{"formula": "a-InGaO (In:Ga = 2:1)", "case": "O atom (bonded to 3 In and 1 Ga; 3.19 Å from the defect) at interstitial H (charge +1; as a hydroxyl; nearest metals In at 2.5 Å, In at 2.6 Å, In at 2.7 Å, In at 2.7 Å and Ga at 3.2 Å)", "xc": "HSE06 on r2SCAN geometries", "remark": "such values missed their lab check; a learned potential made the glass", "¹⁷O C_Q [MHz]": 3.99}
{"formula": "amorphous In-Zn oxide (In:Zn = 5:1)", "case": "O atom (bonded to 4 In; 3.80 Å from the defect) at an O vacancy with one H 4.1 Å away (charge +1; as H on metal; the missing O was bonded to 4 In; the metals nearest to the vacant site are In at 2.2 Å, In at 2.3 Å, In at 2.5 Å, In at 2.7 Å and Zn at 2.9 Å)", "xc": "DFT-r2SCAN", "remark": "such values missed their lab check; a learned potential made the glass", "¹⁷O C_Q [MHz]": -2.35, "EFG tensor asymmetry": 0.16}
{"formula": "amorphous In-Ga oxide (In:Ga = 1:2)", "case": "O atom (bonded to 2 In and 1 Ga; 4.00 Å from the defect) at an O vacancy (charge +2; the missing O was bonded to 2 In and 1 Ga; nearest metals In at 1.6 Å, Ga at 2.6 Å, In at 2.6 Å, Ga at 3.1 Å and Ga at 3.6 Å)", "xc": "DFT-r2SCAN", "remark": "such values missed their lab check; a learned potential made the glass; includes a lasting rearrangement of the glass", "¹⁷O C_Q [MHz]": 4.27, "EFG tensor asymmetry": 0.38}
{"formula": "amorphous In-Ga-Zn oxide (In:Ga:Zn = 1:3:6)", "case": "O atom (bonded to 2 In and 2 Zn at 2.03 to 2.12 Å), defect-free, quenched sample 6", "xc": "r2SCAN with semicore states", "remark": "such values missed their lab check; a learned potential made the glass", "¹⁷O C_Q [MHz]": 2.64}
{"formula": "a-InGaZnO (In:Ga:Zn = 3:2:1)", "case": "O atom (bonded to 3 In and 1 Ga; 2.56 Å from the defect) at an O vacancy with one H 2.3 Å away (charge -1; as H on metal; the missing O was bonded to 2 In and 2 Ga; the metals nearest to the vacant site are In at 1.8 Å, Ga at 2.2 Å, In at 2.4 Å, Ga at 2.4 Å and In at 2.8 Å)", "xc": "HSE06 on r2SCAN geometries", "remark": "such values missed their lab check; a learned potential made the glass; metals trap two of the electrons, and in HSE06 such forms are almost never as stable as charge +1", "¹⁷O C_Q [MHz]": 1.92}
{"formula": "a-InGaZnO (In:Ga:Zn = 5:1:6)", "case": "O atom (bonded to 2 In and 2 Zn; to 1 In and 3 Zn without the defect; 2.81 Å from the defect) at an O vacancy (charge 0; the missing O was bonded to 1 In and 2 Zn; nearest metals In at 1.3 Å, Zn at 1.7 Å, Zn at 2.7 Å, Zn at 2.8 Å and Zn at 3.2 Å)", "xc": "LAK on r2SCAN geometries", "remark": "such values missed their lab check; a learned potential made the glass; includes a lasting rearrangement of the glass", "¹⁷O C_Q [MHz]": -1.45}
{"formula": "amorphous Ga-Zn oxide (Ga:Zn = 1:5)", "case": "O atom (bonded to 2 Ga and 1 Zn; 3.52 Å from the defect) at an O vacancy holding one H (charge +1; as H on metal; the missing O was bonded to 1 Ga and 3 Zn; nearest metals Ga at 1.8 Å, Zn at 2.1 Å, Zn at 2.6 Å, Zn at 2.8 Å and Ga at 3.2 Å)", "xc": "HSE06 on r2SCAN geometries", "remark": "such values missed their lab check; a learned potential made the glass", "¹⁷O C_Q [MHz]": 5.75}
{"formula": "a-InGaZnO (In:Ga:Zn = 1:3:2)", "case": "O atom (bonded to 2 Ga and 1 Zn; 2.73 Å from the defect) at an O vacancy with one H 2.5 Å away (charge -1; as H on metal; the missing O was bonded to 2 In, 1 Ga and 1 Zn; the metals nearest to the vacant site are In at 1.8 Å, In at 1.9 Å, Ga at 2.3 Å, Zn at 2.5 Å and Zn at 3.7 Å)", "xc": "HSE06 on r2SCAN geometries", "remark": "such values missed their lab check; a learned potential made the glass; metals trap two of the electrons, and in HSE06 such forms are almost never as stable as charge +1", "¹⁷O C_Q [MHz]": -3.56}
{"formula": "a-InZnO (In:Zn = 1:2)", "case": "O atom (bonded to 4 Zn at 1.94 to 2.07 Å), defect-free, quenched sample 5", "xc": "LAK on r2SCAN geometries", "remark": "such values missed their lab check; a learned potential made the glass", "¹⁷O C_Q [MHz]": -3.06}
{"formula": "a-InGaZnO (In:Ga:Zn = 10:1:1)", "case": "O atom (bonded to 2 In and 1 Zn; to 3 In and 1 Zn without the defect; 3.02 Å from the defect) at interstitial H (charge -1; as a hydroxyl; nearest metals In at 2.6 Å, In at 2.6 Å, In at 2.7 Å, In at 2.8 Å and In at 3.1 Å)", "xc": "LAK on r2SCAN geometries", "remark": "such values missed their lab check; a learned potential made the glass; it may ionize in a larger cell; metals trap two of the electrons, and in HSE06 such forms are almost never as stable as charge +1", "¹⁷O C_Q [MHz]": 4.94}
{"formula": "a-InGaO (In:Ga = 1:5)", "case": "O atom (bonded to 1 In and 2 Ga; 3.37 Å from the defect) at an O vacancy (charge +2; the missing O was bonded to 1 In and 2 Ga; nearest metals Ga at 2.5 Å, In at 2.7 Å, In at 3.4 Å, Ga at 3.6 Å and Ga at 3.7 Å)", "xc": "DFT-r2SCAN", "remark": "such values missed their lab check; a learned potential made the glass; includes a lasting rearrangement of the glass", "¹⁷O C_Q [MHz]": 5.27, "EFG tensor asymmetry": 0.48}
{"formula": "a-InGaZnO (In:Ga:Zn = 1:1:4)", "case": "O atom (bonded to 4 Zn; 3.10 Å from the defect) at an O vacancy holding one H (charge +1; as H on metal; the missing O was bonded to 1 In and 2 Zn; nearest metals Zn at 1.7 Å, Zn at 1.7 Å, Zn at 2.8 Å, In at 3.0 Å and In at 3.3 Å)", "xc": "LAK on r2SCAN geometries", "remark": "such values missed their lab check; a learned potential made the glass; includes a lasting rearrangement of the glass", "¹⁷O C_Q [MHz]": -0.79}